Calculated properties

In substituting for Ge (site 1 of 3) in Pt2Ni12Ge7 (P-6) (1 in 14) was studied in LDA, where its D(E) averaged from about 0.4 eV below to about 0.4 eV above EF equals 0.520 states/eV per atom. Within r²SCAN, Zr substituting for vanadium in Nb2VMo (F-43m) (1 in 8) is found to have a D(E) averaged from about 0.4 eV below to about 0.4 eV above EF of 1.186 states/eV per atom. RhSi2 (Cmce) was studied in HISS (remark: doubtful), where its D(E) averaged from about 0.4 eV below to about 0.4 eV above EF equals 0.245 states/eV per atom. A neutral vacancy on the P sublattice in Sr2Pd5P2 (P4/mmm) (36-atom cell) was studied in BEEF-vdW, where its D(E) averaged from about 0.4 eV below to about 0.4 eV above EF equals 0.373 states/eV per atom. Within r²SCAN, Fe2ZnAl (P4/mmm) is found to have a D(E) averaged from about 0.4 eV below to about 0.4 eV above EF of 0.537 states/eV per atom, a spin polarization near the Fermi level of -38.94 % and a largest on-site spin moment of 2.651 Bohr magnetons. Within r2SCAN+rVV10, Al substituting for Zn (next to 1 W, 5 Zn and 8 Zr) in Zr4WZn3 (P4/mmm) (1 in 12) is found to have a D(E) averaged from about 0.4 eV below to about 0.4 eV above EF of 0.633 states/eV per atom. Hg substituting for Ga in Fe6IrGa (R-3m) (1 in 4) was studied in GGA-PBEsol, where its D(E) averaged from about 0.4 eV below to about 0.4 eV above EF equals 0.844 states/eV per atom, its spin polarization near the Fermi level equals -18.90 %, its M_tot per cell equals 60.37 Bohr magnetons and its largest on-site spin moment equals 2.571 Bohr magnetons. P substituting for Te (4-fold site) in Rh3Te8 (R-3) (1 in 24) was studied in OFR2, where its D(E) averaged from about 0.4 eV below to about 0.4 eV above EF equals 0.294 states/eV per atom. Hg substituting for Ga in In3Ga2Te5 (C2/m) (1 in 6) was studied in GGA-PBEsol, where its D(E) averaged from about 0.4 eV below to about 0.4 eV above EF equals 0.379 states/eV per atom. Neutral interstitial Mg in MgZr3 (Pmmn) (32-atom cell) was studied in r²SCAN, where its D(E) averaged from about 0.4 eV below to about 0.4 eV above EF equals 0.957 states/eV per atom. Within GGA-PBEsol, CrTi2NbN4 (P2/m) is found to have a D(E) averaged from about 0.4 eV below to about 0.4 eV above EF of 0.581 states/eV per atom, a spin polarization near the Fermi level of 13.28 % and a largest on-site spin moment of 1.669 Bohr magnetons. A neutral Si antisite on the Bi site in Sc5Si2Bi (Fmmm) (32-atom cell) was studied in r²SCAN, where its D(E) averaged from about 0.4 eV below to about 0.4 eV above EF equals 1.071 states/eV per atom. Bi substituting for Sn (site 1 of 2) in SnSi3C2Ge2 (Pm) (1 in 4) was studied in r²SCAN, where its D(E) averaged from about 0.4 eV below to about 0.4 eV above EF equals 0.129 states/eV per atom. A neutral vacancy on the Sc sublattice in Sc3Pd2Al3Si (P31m) (54-atom cell) was studied in HSE, where its D(E) averaged from about 0.4 eV below to about 0.4 eV above EF equals 0.313 states/eV per atom. Within HSE, Ir substituting for Rh in Mg3Rh3In (R-3m) (1 in 12) is found to have a D(E) averaged from about 0.4 eV below to about 0.4 eV above EF of 0.220 states/eV per atom. Within GGA-PBEsol, Fe2Pt4Ni5 (C2/m) is found to have a D(E) averaged from about 0.4 eV below to about 0.4 eV above EF of 1.089 states/eV per atom, a spin polarization near the Fermi level of -37.75 % and a largest on-site spin moment of 2.932 Bohr magnetons.